First-principles data

Task: estimate the r²SCAN+rVV10 result for the reaction O-H* + HfCp(NMe2)3 → O-Hf(C5H5)(NMe2)2* + HNMe2 (HfCp(NMe2)3 = (cyclopentadienyl)tris(dimethylamido)hafnium) at a full inhibitor layer of methanesulfonic acid (bound by MeSO3H + OH* → CH3SO3* + H2O; 4.2 per nm²), less one molecule per cell, on amorphous HfO2 with 6.7 OH/nm² (1.19 nm² surface unit cell) (remark: not checked against measurements; one patch of a glass that a learned potential made; the reference layer relaxed to a lower form).
Answer: reaction energy including product desorption, relative to the separated reactants 0.38 eV

Task: estimate the r²SCAN+rVV10 result for polar orthorhombic (Pca21) HfO2 with Al on 6.25% of the cation sites, Si on 3.12% of the cation sites and compensating vacancies on 1.56% of the O sites (stress-free, one quasi-random Hf29Al2SiO63 cell, uniform polarization reversal with the polar and spacer layers swapping roles) (remark: this method missed its lab check; the saddle didn't fully converge; real films switch at far lower fields).
Answer: ideal coercive field from the steepest point of the switching energy profile, forward 10.2 MV/cm and intrinsic switching field from the maximum slope of the energy path, backward 6.7 MV/cm